Within r²SCAN, an O atom (bonded to 3 Ga; 2.80 Å from the defect) at interstitial H (charge +1; as a hydroxyl; nearest metals Ga at 2.5 Å, Ga at 2.7 Å, Ga at 2.8 Å, Ga at 2.8 Å and Ga at 2.8 Å) in amorphous Ga2O3 (remark: such values missed their lab check; a learned potential made the glass) is found to have a ¹⁷O QCC (C_Q) of 5.64 MHz and a ηQ of 0.34.

Within ωB97M-V/SMD//B3LYP-D4, the second intermediate in the aqueous cleavage of the Si-O bond of Si(NHSiH3)(OSiH3)(OH)-OSiH3 (a cluster model of silicon oxynitride) by HF2⁻ (3 further explicit waters, etchant at 1 mol/L, associative path; at this point: adduct) is found to have a Si(central)–O(leaving) Wiberg index of 0.40, an IAO partial charge of the central Si of 1.86 e, an IAO charge on the leaving O of -0.89 e and a WBI of the newly formed Si–F bond of 0.48.

Within HSE06 ΔSCF on r2SCAN+rVV10 geometries, a Zr atom (in Cl3Zr; bonded to 3 Cl, and to 2 O of the surface) of the adsorbed product of the step O-SiMe3* + ZrCl4 → O-ZrCl3* + SiMe3Cl (earlier: SiMe3(NMe2) binds at O-H and loses NMe2 as HNMe2) on α-cristobalite SiO2 (101) with silanol number αOH = 4.9 nm⁻² (single silanols) (surface coverage 0.61 nm⁻²) (remark: its lab check passed, but had no case like this; its calibration, in a metal, may not carry over; the product may have lower forms; less sure for a transition metal in a compound) is found to have a Zr 3d5/2 core-level binding energy (CLBE, from the surface's pre-adsorption vacuum level, aligned to one measured peak) of 188.50 eV.

a freestanding (-111)-oriented monoclinic ZrO2 (P21/c) thin film with a thickness of 5 cation layers (H2O coverage of 6 per 44 Å² on each side) was studied in r2SCAN+rVV10 (remark: not checked against measurements; some molecules are loosely bound and turn easily; sensitive to the arrangement of H; the k-mesh can miss a band edge), where its E_vac − E_CBM(bulk) averaged over both faces equals 2.15 eV.